Calculated properties

HSE06 gives Tc on Zr's site in monoclinic ZrO2 in P21/c (net spin 0 μB at charge +3 and 1 μB at charge +2) (remark: the host also self-traps holes; such energies were too low in their lab check) a Franck-Condon photoionization energy for hole release from charge +3 of 1.60 eV.